r2SCAN gives a Ga atom (bonded to 4 O; 2.48 Å from the defect) at interstitial H (charge -1; as a hydroxyl; nearest metals Zn at 2.5 Å, Ga at 2.5 Å, Zn at 2.5 Å, Ga at 2.7 Å and Zn at 3.0 Å) in amorphous In-Ga-Zn oxide (In:Ga:Zn = 1:3:6) (remark: such values missed their lab check; a learned potential made the glass; metals trap two of the electrons, and in HSE06 such forms are almost never as stable as charge +1; includes a lasting rearrangement of the glass) a quadrupole coupling C_Q of ⁷¹Ga of 17.0 MHz and a field-gradient asymmetry η of 0.26.
r2SCAN gives an ordered alloy with O substituting for 1 of 8 N atoms in TiN (Fm-3m) (neutral Ti8N7O cell of symmetry Fm-3m, in tension along [100], other stresses relaxed) a transverse strain (perpendicular to the load and to [010], at 1% tensile strain) of -0.2 %, a transverse strain (perpendicular to the load and to [010], at 2.5% tensile strain) of -0.4 %, a transverse strain (perpendicular to the load and to [010], at 5% tensile strain) of -0.9 %, a transverse strain (perpendicular to the load and to [010], at 7.5% tensile strain) of -1.3 %, a transverse strain (perpendicular to the load and to [010], at 10% tensile strain) of -1.6 % and a transverse strain (perpendicular to the load and to [010], at 11.2% tensile strain) of -1.8 %.
r2SCAN+rVV10 on rev-vdW-DF2 geometries predicts that an ordered monolayer of the amine C18H39N (R-NH2 → RNH2*, R = octadecyl) on bare Al(111) (4.84 molecules per nm², 1 per cell) (remark: this kind of calculation missed its lab check; such changes were mostly too negative; a thicker slab binds a little more weakly) has a change in work function on coating of -2.90 eV.
r2SCAN-D4/SMD//B3LYP-D4 predicts that the aqueous cleavage of the Si-O bond of SiF-O at a corner of the prism Si6O9, on the edge between its two triangles, whose other corners bear H (a cluster model of SiO2) by F⁻ (3 extra explicit H2O, [etchant] = 1 M, associative alternative to the lowest pathway found) (remark: this method missed its lab check) has a Gibbs energy barrier at 25 °C (largest rise from the reactants or any minimum reached first) of 47.0 kJ/mol.
HSE06 on r2SCAN geometries predicts that an O atom (bonded to 1 In, 1 Ga and 1 Zn; 2.93 Å from the defect) at an O vacancy holding one H (charge +1; as H on metal; the missing O was bonded to 2 In, 1 Ga and 1 Zn; nearest metals In at 2.0 Å, Zn at 2.1 Å, In at 2.4 Å, Ga at 3.0 Å and Ga at 3.3 Å) in amorphous In-Ga-Zn oxide (In:Ga:Zn = 1:3:2) (remark: such values missed their lab check; a learned potential made the glass) has a quadrupole coupling C_Q of ¹⁷O of 3.10 MHz.
HSE06 on r2SCAN geometries predicts that an O atom (bonded to 2 In and 1 Ga at 2.07 to 2.28 Å) in a-In–Ga–Zn–O with cation ratio In:Ga:Zn = 10:1:1 (no defects, quench #7) (remark: such values missed their lab check; a learned potential made the glass) has a quadrupole coupling C_Q of ¹⁷O of -4.35 MHz.
RPBE//rev-vdW-DF2 predicts that the elementary step IrF<sub>6</sub>* + B* → IrF<sub>5</sub>* + BF* on Ir(100) has an activation barrier from the separately adsorbed reactants of 0.68 eV.
r2SCAN+rVV10 gives Zr(NEtMe)4 adsorbed on Ge(100)-(2×1), with one H on each dimer atom (coverage 0.39 per nm², intact) a deformation energy of the surface of 0.01 eV, a deformation energy of the adsorbate of 0.06 eV, an interaction energy of the deformed adsorbate and surface of -0.81 eV and a nonlocal dispersion term of the adsorption energy of -0.61 eV.
harmonic transition-state theory on optB88-vdW//rev-vdW-DF2 predicts that the reaction CH3CH2I* → CH3CHI* + H* on Rh(111) precovered with 3.0 CH2CHCH2 per nm² (1.01 nm² cell) (remark: the same calculation in rev-vdW-DF2 missed its lab check on clean surfaces' barriers; the barrier may be too high, as the path starts above the reactants' lowest state; any barrier to entering the layer is left out) has a log10 of the reaction probability per collision from the gas (300 °C, if the layer doesn't block it) of -3.6.
harmonic transition-state theory on r2SCAN+rVV10//rev-vdW-DF2 gives the dissociation step *Ru(C2H5)F4 → *RuF4 + *C2H5 on the (110) facet of RuAl terminated by both Al and Ru (remark: the same calculation in rev-vdW-DF2 missed its lab check on barriers; only an estimate, as no saddle converged; the slab's lower magnetic state isn't used) a log10 of the forward rate constant in s⁻¹ (200 °C) of -1.0, a log10 of the forward rate constant in s⁻¹ (300 °C) of 1.5 and a log10 of the forward rate constant in s⁻¹ (400 °C) of 3.2.
G0W0@ωB97X-D3(BJ)//ωB97X-D3(BJ) gives gaseous PhPO3H2 (name: phenylphosphonic acid) (remark: not checked against measurements) a binding energy of occupied level 18 (counted from the highest, with levels of like energy grouped) of 20.1 eV, a binding energy of occupied level 19 (counted from the highest, with levels of like energy grouped) of 21.4 eV, a binding energy of occupied level 20 (counted from the highest, with levels of like energy grouped) of 24.0 eV, a binding energy of occupied level 21 (counted from the highest, with levels of like energy grouped) of 26.8 eV, a binding energy of occupied level 22 (counted from the highest, with levels of like energy grouped) of 29.9 eV and a binding energy of occupied level 23 (counted from the highest, with levels of like energy grouped) of 32.3 eV.
r2SCAN on r2SCAN+rVV10 geometries predicts that a C atom (in C2H5Zn; bonded to 2 H, C and Zn) of the adsorbed product of the step ZnEt2 → ZnEt* + Et* on bare (110) surface of rutile TiO<sub>2</sub> (coverage = 0.87/nm2) (remark: the product may have lower forms) has a Bader charge of C (ground state) of -0.23 e, a Bader charge of C (with the core hole, counting its charge) of -1.13 e and an adsorbate's gain of Bader electrons with the core hole (which overstates the charge transfer) of 0.19.
PBEsol on rescaled r2SCAN geometries (VASP) predicts that B interstitial at the (111) coherent twin boundary in Ag (Fm-3m) (most favorable bulk site taken as the zero of energy) (remark: not checked against measurements) has a site energy (1.2 Å from the fault's middle, beside 6 Ag) of -0.072 eV.
ωB97X-D3(BJ) gives gaseous W(CO)5(PMe3)⁻ (doublet, anion of: pentacarbonyl(trimethylphosphine)tungsten) (remark: more diffuse functions might bind the anion more) a highest Hirshfeld spin population on one carbonyl ligand of 0.24 and a Hirshfeld spin population on the trimethylphosphine ligand of 0.12.
rev-vdW-DF2 predicts that CH3NCHC(CH2)OH adsorbed on Ni/Si-terminated NiSi(010) (axes b < a < c) has a shortest bond from adsorbate C to surface Si of 2.00 Å, a shortest bond from adsorbate N to surface Si of 1.82 Å, a longest C-C bond length within the adsorbate of 1.48 Å, a C-O bond length within the adsorbate of 1.31 Å and a longest C-N bond length within the adsorbate of 1.47 Å.
RPBE//rev-vdW-DF2 gives H<sub>2</sub>O* dissociation to OH* + H* on the HfN(100) surface exposing both Hf and N an activation barrier from the adsorbed reactant of 0.40 eV and an energy of the transition state relative to the gas-phase reactant of 0.04 eV.
r2SCAN with HSE06 band edges gives interstitial Si in Al7BN8 (Cm) (an ordered alloy, in the growth that favours it most, with chemical potentials relative to the elements of 0 eV for Si) (remark: a lower state may be missing; not converged with the cell's size; not checked against measurements) a formation energy with Fermi level at valence band top (charge +1) of 0.16 eV.
binary-encounter-Bethe (BEB) theory on G0W0 levels//ωB97X-D3(BJ) gives gaseous Cu(PF3) (name: (trifluorophosphine)copper) (remark: not checked against measurements) a peak total electron-impact ionization cross section of 10.5 Å² and an electron energy at the peak of the ionization cross section of 104 eV.
r2SCAN gives C on Si's site next to C on Si's site in diamond cubic Si (Fd-3m) (net spin 0 μB at charge 0 and 1 μB at charge -1) (remark: the spin is unsure; may be a broken-symmetry spin state; the pair isn't bound at some charges; such values missed their lab check) a relaxation energy (charge 0, from the geometry of charge -1) of 0.05 eV, a Huang Rhys factor (charge 0, from the geometry of charge -1) of 1.7, an effective phonon energy (charge 0, along the 0/-1 configuration coordinate) of 32 meV, a relaxation energy (charge -1, from the geometry of charge 0) of 0.05 eV, a Huang Rhys factor (charge -1, from the geometry of charge 0) of 1.7 and an effective phonon energy (charge -1, along the 0/-1 configuration coordinate) of 32 meV.
r2SCAN ΔSCF on r2SCAN+rVV10 geometries gives a surface Si atom (bonded to Si and 4 Ti, and to W of the adsorbate; 0.1 Å below the adsorbate-free surface's top heavy atom; one of 2 alike) beside intact adsorbed WCl5 on pristine C54 TiSi<sub>2</sub>(001) (coverage = 0.64/nm2) (remark: its lab check passed, but had no case like this; the thin slab distorts; the surface is metastable, as it has a lower form; at best metastable, as a reacted form is lower) a core-level Si 2p3/2 binding energy (from the Fermi level, calibrated to one measured line) of 99.16 eV, a core-level Si 2p3/2 binding-energy shift (relative to the substrate's own line) of 0.18 eV, an initial-state part of the Si 2p3/2 shift (relative to the substrate's own line) of 0.15 eV and a final-state (screening) part of the Si 2p3/2 shift (relative to the substrate's own line) of 0.03 eV.
G0W0@ωB97X-D3(BJ)//ωB97X-D3(BJ) predicts that gaseous Ru(C6H6)(C4H6) (name: (benzene)(butadiene)ruthenium) (remark: not checked against measurements) has a binding energy of occupied level 7 (counted from the highest, with levels of like energy grouped) of 10.8 eV, a binding energy of occupied level 8 (counted from the highest, with levels of like energy grouped) of 12.3 eV, a binding energy of occupied level 9 (counted from the highest, with levels of like energy grouped) of 12.5 eV, a binding energy of occupied level 10 (counted from the highest, with levels of like energy grouped) of 12.7 eV, a binding energy of occupied level 11 (counted from the highest, with levels of like energy grouped) of 13.2 eV and a binding energy of occupied level 12 (counted from the highest, with levels of like energy grouped) of 13.2 eV.
binary-encounter-Bethe (BEB) theory on G0W0 levels//ωB97X-D3(BJ) gives gaseous GaMe(OiPr) (name: isopropoxo(methyl)gallium) (remark: not checked against measurements) a total electron-impact ionization cross section at 8 eV of 0.0615 Å², a total electron-impact ionization cross section at 10 eV of 0.321 Å², a total electron-impact ionization cross section at 12 eV of 0.924 Å², a total electron-impact ionization cross section at 15 eV of 2.56 Å², a total electron-impact ionization cross section at 20 eV of 6.38 Å² and a total electron-impact ionization cross section at 30 eV of 11.8 Å².
DD-r2SCAN + one-dimensional multiphonon theory with HSE06 coupling gives Ba on Hf's site next to F on O's site in monoclinic HfO2 (P21/c) (on the O site with 3 Hf neighbours at a mean 2.08 Å, net spin 1 μB at charge -2 and 0 μB at charge -3) (remark: it has rearranged away from the named sites; one charge is never the lowest (negative U); such values missed their lab check badly, and real capture can be far faster) a direct multiphonon capture cross-section at 300 K (electron capture at charge -2) of 1.2e-18 cm².
rev-vdW-DF2 predicts that AlI3 adsorbed on Al/Ir-terminated IrAl(110) precovered with 3.9 Al per nm² (1.02 nm² cell) (remark: it may split as it lands) has a net Bader charge on the adsorbate of -1.17 e, a work function change on adsorption of 0.58 eV and a highest harmonic wavenumber of the adsorbate of 360 cm-1.